V2CrBC2 (Cmcm, No. 63) / PBEsol, Reuss's bound at 300 K / Reuss bulk modulus at 300 K by PBEsol: 306 GPa
SbBrCl2 (Pnma, No. 62) / r2SCAN+rVV10 / volume: 29.8 Å³ per atom
NbFeAs (F-43m, No. 216) / DFT-PBE / net moment: 0.00 μB per atom
K2SiN2 (Ibam) / r2SCAN+rVV10 / volume: 16.1 Å³ per atom
Tl2Cu2SiSe4 (Ibam, No. 72) / r2SCAN+rVV10 / density: 7.01 g/cm³ / cohesive energy: 3.59 eV/atom
MgNiO3 (C2/m) / r2SCAN+U / volume: 9.6 Å³ per atom
C4N4Se (P21/m, No. 11) / r2SCAN+D4 / volume: 18.2 Å³ per atom
MoCl3 (P63/mcm, No. 193) / r2SCAN+U+rVV10 / computed least direct gap: 3.80 eV